{"formula": "O at an interstitial site in amorphous In-Zn oxide (In:Zn = 1:3 at. ratio)", "case": "average over sites", "xc": "HSE06 (relaxed in HSE06)", "remark": "a learned potential made the glass; not checked against measurements; it may sooner change its charge at some sites; a lower hop is often missed", "lowest single-hop barrier (charge -2, the spare oxide ion moves on) [eV]": 0.69}
{"formula": "interstitial O in amorphous In-Zn oxide (In:Zn = 2:1)", "case": "mean over 3 sites with 4 In around the defect's anion", "xc": "HSE06 hybrid DFT", "remark": "a learned potential made the glass; not checked against measurements; it may sooner change its charge at most sites; a lower hop is often missed", "lowest single-hop barrier (charge -2, the spare oxide ion moves on) [eV]": 1.18}
{"formula": "single F-for-O substitution in an amorphous oxide with cation composition In:Ga:Zn = 2:3:1", "case": "mean over 5 sites with 1 In + 1 Ga around the defect's anion", "xc": "HSE06 hybrid DFT", "remark": "a learned potential made the glass; not checked against measurements; a lower hop is often missed; one hop doesn't show how mobile it is", "lowest energy barrier for one F jump between sites at charge state +1 [eV]": 1.86}
{"formula": "O-site vacancy in 5:1 In:Ti amorphous oxide (cation atomic ratio)", "case": "average over sites", "xc": "r2SCAN meta-GGA", "remark": "a learned potential made the glass; not checked against measurements", "lowest single-hop vacancy migration barrier, charge +2 [eV]": 0.55}
{"formula": "amorphous indium gallium zinc oxide (In:Ga:Zn = 5:1:6 in atomic ratio) with interstitial chlorine", "case": "average over sites", "xc": "HSE06 (relaxed in HSE06)", "remark": "a learned potential made the glass; not checked against measurements; a lower hop is often missed; one hop doesn't show how mobile it is", "lowest energy barrier for one Cl jump between sites at charge state -1 [eV]": 1.57}